DFT results

At the r2SCAN+rVV10 level, the removal of one surface atom as GaBr(g) on initially bare GaAs(110), after adsorbing 2.2 HBr per nm² (1.35 nm² cell) (remark: not checked against measurements; an upper bound) shows a removal energy at the easiest site found, with any ligands taken from the surface of 3.03 eV.
At the r2SCAN-D4/SMD//B3LYP-D4 level, the aqueous cleavage of the Ga-O bond of Ga(OH)2(H2O)-OZn(OH)(H2O)2 (a cluster model of an oxide of In, Ga, Zn or Sn, such as IGZO or ITO) by oxalic acid (3 further explicit waters, etchant at 1 mol/L, a path on which the metal first binds the new group) (remark: this method missed its lab check; the change with temperature is unreliable; the metal has fewer neighbors than in many solids, so may react far more easily than its film; the metal may hold too few waters; ωB97M-V's barriers on metals are below measured ones; forms with a further bridge, which can be much lower, were left out) shows a lg(k/s⁻¹) per bond from Eyring theory at 80 °C and c(etchant) = 1 mol/L of 5.1.
According to HSE06, Al on Ga's site next to Mn on Ga's site in wurtzite GaN in P63mc (charge 0, spin 2, about Cs symmetry, nucleus: Ga with 4 N at 1.94 to 1.97 Å, 3.15 Å from the atom with the most spin, mean of 2 alike) (remark: the isotropic part lacks core polarization) has a ⁶⁹Ga principal hyperfine coupling constant (smallest in magnitude) of 10.4 MHz, an intermediate-magnitude principal value of the ⁶⁹Ga hyperfine tensor of 10.7 MHz and a principal value of A(⁶⁹Ga) with the greatest magnitude of 12.7 MHz.
At the r2SCAN+rVV10 level, the ligand transfer F* + SOCl2 → Cl* + SOFCl, which hands Cl to a top Mg atom (originally bonded to 5 F) on MgF$_2$(110) (lateral cell area of 1.58 nm²) (remark: not checked against measurements) shows an adsorption energy before reaction (negative if bound) of -1.15 eV, a reaction energy to the adsorbed products, referenced to the separated reactants, excluding desorption of -0.05 eV and an energy of the separated products relative to the separated reactants, in the most stable surface configuration found of 0.80 eV.
At the r2SCAN+rVV10 level, polar o-HfO$_2$ co-doped with cation-site Y (3.12%) and anion-site H (1.56%) (unstressed, disorder represented by a single Hf$_{31}$YO$_{63}$H quasirandom cell) (remark: not checked against measurements) shows a lattice constant a of 5.235 angstrom, a cell parameter b of 5.025 angstrom and a cell length c of 5.054 angstrom.
At the rev-vdW-DF2 level, the band of the bend of SiH bonded to B, two Si and Sn (2 modes per cell) at the reacting site after the step BH3(g) → BH2* + H* (at the two atoms of one dimer (bare Si and bare Sn)) on silicon (001) (clean, 2x1 reconstruction) (lateral cell size 2.4 nm²) (remark: not checked against measurements; the product may have lower forms) shows an infrared intensity per cell for polarization perpendicular to the surface of 0.7 km/mol.
According to r2SCAN+rVV10, hexafluoroacetylacetone (enol) adsorbed on α-cristobalite SiO2(101) with 4.9 F per nm² (molecular adsorbate, areal density 0.61 nm⁻²) (remark: not checked against measurements) has a ΔE$_{ads}$ (negative means binding) of -0.56 eV.
At the ωB97X-D3(BJ) level, the gas-phase protolysis Ti(CH3)2Cp2 + CH3OH → Ti(CH3O)(CH3)2Cp + CpH shows a new Ti–O bond length in the first product of 1.78 angstrom, a Ti-O Mayer BO (bond formed, product 1) of 1.04, a Hirshfeld atomic charge of titanium in product 1 of 0.45 e, a H-C distance (new bond, second product) of 1.11 angstrom and a MBO(H–C) for the new bond in the second product of 0.92.
According to optB88-vdW//rev-vdW-DF2, the reaction Al(N(CH3)2)3* → Al(N(CH3)2)2* + N(CH3)2* on Al/Ni-terminated NiAl(110) precovered with 4.3 N(CH3)2 per nm² (simulation cell of 1.64 nm² in the surface plane) (remark: the same calculation in rev-vdW-DF2 missed its lab check on clean surfaces' barriers; the barrier may be far too high, as the path may not begin at the reactant's lowest pose; the saddle has no imaginary mode on a rigid slab; the layer rearranges into a higher form than its reference, and a lower one may exist; the search may have missed a lower arrangement of the layer; it binds differently on the clean surface) has a transition-state destabilization relative to the clean surface, both energies referenced to the gas (positive = less stable) of 3.46 eV.
At the r2SCAN+rVV10//rev-vdW-DF2 level, CH$_2$OH(ads) → HCHO(ads) + H(ads) on ε-TaN(10$\bar{1}$1) (N termination) (remark: not checked against measurements) shows a reaction energy at infinite separation of the adsorbed species of -1.93 eV.
At the r2SCAN+rVV10 level, polar orthorhombic Hf$_{0.5}$Zr$_{0.5}$O$_2$ (No. 29) with 3.12% of the anions replaced by N and 1.56% of the O sites vacant to balance charge ((111) film, 0% biaxial strain, Hf$_{16}$Zr$_{16}$O$_{61}$N$_2$ SQS cell, homogeneous polarization switching via Pbcm with O crossing the cation planes) shows an average anion displacement relative to the cations of 0.709 angstrom and an effective charge of an anion over its travel of -2.02 e.
According to TASK, a carbon vacancy near the interface of SiO$_2$ with the two polar faces of 4H-SiC in model 3 (3.2 Å from interface 2 toward the 4H-SiC bulk, C face (000$\bar{1}$) of 4H-SiC in contact with SiO$_2$, Si-coordinated site, CN = 4) (remark: one site in one model; a nearby site is lower; a lower state of another sort isn't counted; includes a wider rearrangement of the stack; the carrier is trapped on other atoms nearby; involves a charge that breaks a bond of the interface's own; the same calculation in HSE06 missed its lab check) has an effective correlation energy U_eff at charge state 0 of 1.65 eV.
At the r2SCAN+rVV10//rev-vdW-DF2 level, the HfSi(210) surface reaction SiBr$_2$Cl* → SiBr$_2$* + Cl* (Si-terminated slab, cell edges b < c < a) (remark: not checked against measurements) shows a reaction energy at infinite separation of the adsorbed species of -0.34 eV.
According to transition-state theory on r2SCAN+rVV10 with RPBE's prefactor, a single Ag adatom on Co(0001) under 1.5% of biaxial tension (remark: not checked against measurements; only a scale, as the barrier is under 3 kT) has a per-path rate constant for hopping in the lowest-barrier direction at 25 °C of 1.6e+11 s⁻¹, a per-path rate constant for hopping in the lowest-barrier direction at 100 °C of 2.3e+11 s⁻¹, a per-path rate constant for hopping in the lowest-barrier direction at 250 °C of 3.5e+11 s⁻¹ and a per-path rate constant for hopping in the lowest-barrier direction at 400 °C of 4.4e+11 s⁻¹.
According to r2SCAN on r2SCAN+rVV10 geometries, a Ti atom (bonded to 4 O, and to N of the surface) of intact adsorbed Ti(OMe)4 on β-Si3N4(0001) with 6.0 NH2 and 6.0 NH per nm² (coverage 0.67 per nm²) (remark: less sure, as electrons probably drifted into a level that the hole pulls down) has an atoms-in-molecules (AIM) charge on Ti with the core vacancy present and its charge counted of 2.02 e and an adsorbate Bader electron gain in the core-hole state (overstates charge transfer) of 0.25.
At the PBEsol ΔSCF on r2SCAN+rVV10 geometries level, a C atom (in CH3; bonded to 3 H, and to Si of the surface) of reacted InMe3 (split into CH3In (on Co and Si), CH3 (on Co and Si) and CH3 (on Si)) on clean Si-Co-Si trilayer-terminated CoSi$_2$(111) (adsorbed at a surface density of 0.91 × 10¹⁴ per cm²) (remark: not checked against measurements; other products may be lower) shows a chemical shift ΔE$_b$ of the C 1s core level, vacuum-referenced by adding the adsorbate-free surface's work function, relative to C bound to 3 H and In in an isolated In(CH3)3 molecule of -0.73 eV.
At the ωB97M-V/SMD//B3LYP-D4 level, hydrolytic cleavage of the Ge–O bond in a Ge(OH)F$_2$-OSiH$_3$ cluster representing the oxide of SiGe in water (microsolvated by 3 additional waters, in pure water, associative channel) (remark: this method missed its lab check) shows a Gibbs energy at 25 °C of the fifth transition state, in which the germanium–oxygen bond breaks, measured from the separate reactants of 11.9 kJ/mol and a relative Gibbs energy of the post-reaction complex (25 °C, separated reactants as zero) of 1.8 kJ/mol.
According to HSE06 (relaxed in HSE06), interstitial oxygen in amorphous gallium zinc oxide (Ga:Zn = 1:1) (remark: a learned potential made the glass; not checked against measurements, and a related check on crystals missed) has a standard deviation of the effective correlation energy (U) among sites of 0.24 eV.
At the rev-vdW-DF2 level, solid Pb(C6H12NS2)2 (C6H12NS2 has SMILES CCN(C(=S)[S-])C(C)C) (molecular crystal, space group C2/c, 2 formula units per primitive cell) (remark: this method missed its lab check on differences between like compounds; probably too high, as the crystal has no thermal expansion or disorder; a very soft mode may overstate the entropy and pressure) shows a ΔS$_{subl}$ (T = 298 K, P = 1 bar) of 261 J/(mol K).
According to HSE06 on r2SCAN geometries, an O atom (neighbours In at 2.12 Å (which has 5 O), Ga at 2.12 Å (5 O), In at 2.24 Å (5 O), In at 2.29 Å (6 O); 2.77 Å from the defect) at interstitial H (charge -1; as H on metal; nearest metals In at 1.8 Å, In at 2.6 Å, In at 2.9 Å, In at 3.0 Å and In at 3.1 Å) in amorphous InGaZnO_x (In/Ga/Zn molar ratio 10/1/1) (remark: such values missed their lab check; a learned potential made the glass; the structure isn't a minimum in HSE06; usually not the lowest form at this charge) has a ¹⁷O C_Q of 1.26 MHz and a quadrupolar asymmetry of 0.37.
According to PBEsol, a perovskite superlattice with SrTiO$_3$ and BaZrO$_3$ layered parallel to the (111) plane (2 cation planes alternating with 2, P1 cell under zero external stress) (remark: not checked against measurements) has a lowest zone-centre optical mode frequency (40-atom cell, LO–TO splitting neglected) of 32 1/cm and a highest Γ-point optical phonon frequency (40-atom cell, without LO-TO splitting) of 814 1/cm.
At the PBEsol on r2SCAN+rVV10 geometries level, a slab model of the monoclinic HfO$_2$ ($\bar{1}$01) surface (P21/c, free-standing, 8 cation layers) (NH$_3$ coverage of 3 per 35 Å² on each side) (remark: not checked against measurements; some molecules are loosely bound and turn easily; sensitive to the arrangement of H) shows a magnitude of the vacuum-level offset between the two faces of 0.01 eV.
At the ωB97M-V/SMD//B3LYP-D4 level, the aqueous cleavage of the Sc-O bond of Sc(OH)2(H2O)-OSi(OH)3 (a cluster model of a silicate of Sc) by OH⁻ (3 further explicit waters, etchant at 1 mol/L, hydrolysis) (remark: this method missed its lab check; the metal has fewer neighbors than in many solids, so may react far more easily than its film; the metal may hold too few waters; ωB97M-V's barriers on metals are below measured ones; forms with a further bridge, which can be much lower, were left out) shows a gas-phase electronic component of the free-energy barrier at 25 °C of 48.0 kJ/mol, a contribution of implicit solvation to the free energy of activation at 25 °C of -15.7 kJ/mol, a zero-point vibrational energy (ZPVE) contribution to the Gibbs energy of activation at 25 °C of 1.5 kJ/mol, a thermal enthalpy term in the activation free energy at 25 °C of -4.9 kJ/mol and an activation entropy term −TΔS‡ at 25 °C of 13.1 kJ/mol.
According to r2SCAN, the H$_{\mathrm{i}}$-V$_{\mathrm{Ga}}$ associate in β-Ga$_2$O$_3$ (at the Ga site with 4 O neighbors (average distance 1.84 Å), spin moment 1 μB in the -1 charge state and 0 μB in the -2 charge state, with the -2 charge state in a metastable structure) (remark: the host also self-traps holes; from an extrapolated curve; such barriers missed their lab check, and real ones can be far lower) has a classical hole trapping barrier from configuration-coordinate potential energy curves, defect charge -2 before capture of 0.10 eV.